Calculated properties

At the RPBE//r2SCAN+rVV10 level, the reaction OH* + H2S → SH* + H2O (surface group's replacement) on hydroxylated wurtzite ZnO(0001), with 5.6 bridging OH per nm² (1.08 nm² cell) (remark: not checked against measurements; the polar slab has an unscreened field; the product isn't quite the equation's) shows a reaction energy excluding product desorption (separated reactants to adsorbed products) of -1.27 eV. At the RPBE//rev-vdW-DF2 level, the reaction AlH2(CH3)* → AlH(CH3)* + H* on Al-terminated D023-ZrAl3(110) (remark: this method puts whole depositions too far uphill) shows a ΔE_r (each adsorbed species calculated separately) of 0.15 eV. At the HSE06-D3(BJ)//r2SCAN+rVV10 level, the reaction SH* → S* + H* (decomposition of an adsorbed fragment; the group's H moves to a surface Sb atom that is three or more bonds from its site, and its S atom bonds to a surface Sb atom that is bonded to its site) at two bonded surface atoms (Ga-SH and Sb-H) on otherwise clean GaSb(110) (1.58 nm² cell) (remark: not checked against measurements) shows a reaction energy of 1.86 eV and an energy of reaction to the product, lowest-energy site found of 0.69 eV. According to optB88-vdW//rev-vdW-DF2, the conversion of adsorbed PtF6 and adsorbed boron into adsorbed PtF5 and adsorbed BF on Pt(111) (remark: this method puts whole depositions too far uphill) has a ΔE_r (each adsorbed species calculated separately) of -2.99 eV. According to RPBE//r2SCAN+rVV10, the ligand transfer F* + SiBr4 → Br* + SiFBr3, which hands Br to a top Al atom (originally bonded to 5 F) on five-coordinate site of α-AlF3(01-12) (1.92 nm² cell) (remark: not checked against measurements; the ligand ends on another atom) has an energy of reaction between the separated reactants and the separated products of 0.02 eV and a desorption energy (E_des) of the gas-phase product of -1.19 eV. According to optB88-vdW//rev-vdW-DF2, the dissociation step O2(a) → 2 O(a) over Rh(111) with an adlayer of 3.0 PF3 per nm² (1.01 nm² cell) (remark: not checked against measurements) has a ΔE_r (each adsorbed species calculated separately) of -2.61 eV. At the optB88-vdW//rev-vdW-DF2 level, cleavage of SiH3Cl* into SiH2Cl* + H* on a NbSi2(10-12) slab terminated by Si and pre-covered by 7.8 CH3O per nm² (1.53 nm² cell) (remark: not checked against measurements; the surface itself rearranges; an adsorbed state may be short-lived; it may split as it lands) shows a ΔE_r (each adsorbed species calculated separately) of 0.25 eV. At the optB88-vdW//rev-vdW-DF2 level, the reaction Ni(iPr-amd)* → Ni(CH3CH(CH2)NC(CH3)NCH(CH3)CH3)* + H* on Ni/Si-terminated NiSi(010) (axes b < a < c) (iPr-amd: N,N'-diisopropylacetamidinate) (remark: this method puts whole depositions too far uphill) shows a ΔE_r (each adsorbed species calculated separately) of -0.56 eV. According to RPBE//rev-vdW-DF2, the Si2H6* → 2 SiH3* reaction on silicon-terminated tetragonal MoSi2(112) precovered with 19.4 molybdenum atoms per nm² (1.24 nm² cell) (remark: not checked against measurements; the surface itself rearranges; the layer rearranges into a lower form than its reference; an adsorbed state may be short-lived; it may split as it lands) has a ΔE_r (each adsorbed species calculated separately) of -1.26 eV. At the optB88-vdW//rev-vdW-DF2 level, the reaction SiH* → H* + Si* on Si-terminated Mo3Si(110) precovered with 17.7 F per nm² (1.35 nm² cell) (remark: not checked against measurements; the surface itself rearranges; the layer rearranges into a higher form than its reference, and a lower one may exist; an adsorbed state may be short-lived) shows a ΔE_r (each adsorbed species calculated separately) of 1.15 eV. According to RPBE//r2SCAN+rVV10, the etch step (*P)2(*PH)GaCl → the surface without it + GaCl(g) (GaCl leaving; once the site has reacted with 1 HCl) on (110)-oriented GaP with a clean surface (1.25 nm² cell) (remark: not checked against measurements; it's only for a move to another site) has a ΔE_r for forming the adsorbed products, before they desorb of 1.37 eV. At the rev-vdW-DF2 level, the reaction cyclo[CCHCHCHCH]* → CHCHCHCHC* on Si-terminated HfSi(210) (axes b < c < a) (remark: not checked against measurements) shows a ΔE_r (each adsorbed species calculated separately) of 0.33 eV. According to optB88-vdW//rev-vdW-DF2, CH3NC(CH3)O* dissociation to CH3CNCH3* + O* at the (111) surface of copper (remark: not checked against measurements) has a ΔE_r (each adsorbed species calculated separately) of 1.29 eV. At the r2SCAN+rVV10//rev-vdW-DF2 level, HCOOH* dissociation to HCOO* and H* on the Ir(111) surface with 1.2 preadsorbed EtCp ligands per nm² (1.61 nm² cell) (remark: not checked against measurements) shows a ΔE_r (each adsorbed species calculated separately) of -0.80 eV. At the rev-vdW-DF2//r2SCAN+rVV10 level, the reaction SiH2Cl* → SiH2* + Cl* (decomposition of an adsorbed fragment; the group's Cl moves to a surface Ge atom that is bonded to its site, and its Si atom bonds to a surface Ge atom that is bonded to its site) at neighbouring atoms of two dimers in one row (Ge-SiH2Cl and Ge-Cl) on Ge(001)-(2×1), bare except at the reaction site (2.56 nm² cell) (remark: not checked against measurements; the reference surface relaxed to a lower form) shows a reaction energy of 0.27 eV and an energy of reaction to the product, lowest-energy site found of 0.18 eV. At the RPBE//r2SCAN+rVV10 level, the etch step (*Si)GeF3 → *SiF + GeF2(g) (GeF2 leaving; once the site has reacted with 2 F2; Ge in place of the reacting Si atom) on (2×1) Si(100) with F on every dimer atom, one each (1.18 nm² cell) (remark: r2SCAN+rVV10 missed its lab check on desorption) shows a ΔE to the separated products of -0.67 eV. According to r2SCAN+rVV10//rev-vdW-DF2, the reaction Al(CH3CH(CH2)CH3)I* → Al(CH3CH(CH2)CH3)* + I* on Al/Cu-terminated η2-CuAl(001) (axes b < c < a) (remark: this method puts whole depositions too far uphill) has a ΔE_r (each adsorbed species calculated separately) of 0.05 eV. At the rev-vdW-DF2 on r2SCAN+rVV10 geometries level, the reaction Si-H + HCl → Si-Cl + H2 of one molecule with one Si-H bond in Si52N56H16 model of Si-rich a-SiN:H with 13% hydrogen content (at one 1.49 Å bond picked as typical, with the attacked Si bonded to 1 H, 1 N and 2 Si, and the leaving H to 1 Si) (remark: the same calculation in r2SCAN+rVV10 missed its lab check on reaction energies; the glass is a bond-switching model) shows an overall reaction energy from the separated molecule and glass to the reacted glass and gaseous by-product (negative if exothermic) of -0.21 eV. At the rev-vdW-DF2 on r2SCAN+rVV10 geometries level, the reaction Ta-O + HCl → Ta-Cl + H-O of one molecule with one Ta-O bond in non-crystalline Ta2O5 (at one 2.01 Å bond picked for a low transition state, with the attacked Ta bonded to 5 O, and the leaving O to 3 Ta at angles of 100° and 141° to the bond) (remark: the same calculation in r2SCAN+rVV10 missed its lab check on reaction energies; a learned potential made the glass; the search is unsure in glasses with a metal; the attacked bond doesn't fully break) shows a product-state energy with the free molecule plus empty glass as the zero of energy (negative = more stable) of 0.23 eV. According to optB88-vdW//rev-vdW-DF2, the reaction Cu(hfac)(vtms)* → Cu(CF3C(O)CC(CF3)O)(vtms)* + H* on Al/Cu-terminated θ-CuAl2(101) (hfac: hexafluoroacetylacetonate, vtms: vinyltrimethylsilane, SiC5H12) (remark: this method puts whole depositions too far uphill; a bond is so stretched that an adsorbate may be little more than its pieces) has a ΔE_r (each adsorbed species calculated separately) of 0.25 eV. According to r2SCAN+rVV10, the reaction Hf-O + NH3 → Hf-NH2 + H-O of one molecule with one Hf-O bond in non-crystalline La2Hf2O7 (lowest found in a search over such bonds) (remark: this method missed its lab check on reaction energies; a learned potential made the glass; the search is unsure in glasses with a metal; the attacked bond doesn't fully break) has a product-state energy with the free molecule plus empty glass as the zero of energy (negative = more stable) of -0.03 eV. At the r2SCAN+rVV10 level, the reaction BCl2* → BCl* + Cl* (decomposition of an adsorbed fragment; the group's Cl moves to a surface Si atom that is two bonds from its site, and its B atom bonds to a surface Ge atom that is two bonds from its site) at the two atoms of one dimer (Si-BCl2 and Si-Cl) on otherwise clean Si0.5Ge0.5(001)-2×1, strained to the lattice of Si (−2.0%) (2.36 nm² cell) (remark: not checked against measurements; one random arrangement of the alloy) shows an energy of reaction to the product, lowest-energy site found of -0.25 eV. At the rev-vdW-DF2//r2SCAN+rVV10 level, the etch step *La + *OH + HCl(g) → *La-Cl + H2O(g) (HCl turning OH into H2O) on hydroxylated hexagonal La2O3(0001), with 10.0 OH per nm² (1.20 nm² cell) (remark: not checked against measurements; the surface has many forms, and lower ones may exist; the surface is metastable, as it has a lower form) shows a net energy change from isolated reactants to isolated products of -1.19 eV and a final-state energy relative to the separated reactants (products still adsorbed) of -1.50 eV. At the rev-vdW-DF2 on r2SCAN+rVV10 geometries level, the reaction Si-H + HCl → Si-Cl + H2 of one molecule with one Si-H bond in hydrogenated a-Si containing 10 atomic percent hydrogen (represented by H12Si108) (at one 1.49 Å bond picked as typical, with the attacked Si bonded to 2 H and 2 Si, and the leaving H to 1 Si) (remark: the same calculation in r2SCAN+rVV10 missed its lab check on reaction energies; a learned potential made the glass; some cells of the glass have a lower form) shows an overall reaction energy from the separated molecule and glass to the reacted glass and gaseous by-product (negative if exothermic) of -0.27 eV.